Calculated properties

| crystal | space group | method | square root of the c-axis mean-square displacement (MSD) of O at 298 K [Å] | O RMS displacement ⊥ c at 298 K [Å] |
|---|---|---|---|---|
| Ag2TiI6O18 | R-3 | r²SCAN | 0.124 | 0.128 |